Computed values

* diamond-cubic Ge (Fd-3m), interstitial O complexed with a substitutional Sb dopant, defect charge +1, lattice constants taken from experiment: r²SCAN (remark: such values missed their lab check; one k-point can split like atoms by about 0.3 eV) initial-state Ge 2p binding-energy shift from the perfect crystal (one atom 4.4 Å from the defect's centre) 0.25 eV, initial-state Ge 2p binding-energy shift from the perfect crystal (one atom 4.8 Å from the defect's centre) 0.24 eV, initial-state Ge 2p binding-energy shift from the perfect crystal (one atom 5.0 Å from the defect's centre) 0.10 eV, initial-state Ge 2p binding-energy shift from the perfect crystal (one atom 5.4 Å from the defect's centre) 0.15 eV